{"formula": "SrRa3Te4", "sg": "Cmmm, no. 65", "xc": "mBJ", "hole effective mass (harmonic mean over directions) [m₀]": 0.505}